Computed values

[GGA-PBE] Ge₂S₂TeSe, two-dimensional structure, +0.8% in-plane biaxial strain (remark: doubtful): work function = 5.0 eV
[GGA-PBE] C, sheet, -3% uniaxial strain along a shortest lattice vector (remark: doubtful): work function = 4.1 eV
[GGA-PBE] Nb₄Te₃SSe₄, two-dimensional structure, uniaxial strain εxx = +3.2%, x ∥ shortest lattice vector (remark: doubtful): work function = 4.9 eV
[PBE+rVV10L] WReS4, sheet, +2% uniaxial strain in its plane, at right angles to a shortest lattice vector: work function = 4.4 eV
[GGA-PBEsol] TiSSe, sheet, +2.4% uniaxial strain in its plane, at right angles to a shortest lattice vector, other dimensions held: work function = 5.5 eV
[GGA-PBEsol] CrTe₂, two-dimensional structure, uniaxial strain εxx = -1.6%, x ∥ shortest lattice vector: work function = 5.0 eV
[PW91] TaS₂, two-dimensional structure: work function = 5.1 eV
[GGA-PBEsol] TiS₂, two-dimensional structure: work function = 5.7 eV